Computed values

When Ta2Nb2Pb2C3 (space group No. 164) is calculated with r2SCAN meta-GGA, the mass per unit volume is 11.23 g/cm³, the E_coh is 6.82 eV/atom and the N(E_F) is 0.301 per eV per atom.